Simulation summary

compound & space group & case & method & result \\
\hline
ScAlN$_{2}$ (scandium aluminum nitride) & Pmmn & (010) facet, t$_{film}$ = 10.9 Å & hybrid DFT (HSE06) & IP 4.63 eV \\
MgZnSSe (11$\bar{2}$0) & R3m & t$_{film}$ = 6.0 Å & DFT (r2SCAN) & mean distance to the closest neighbouring atom 2.351 Å; slab thickness between the outermost nuclei 4.469 Å; smallest interatomic separation 2.268 Å \\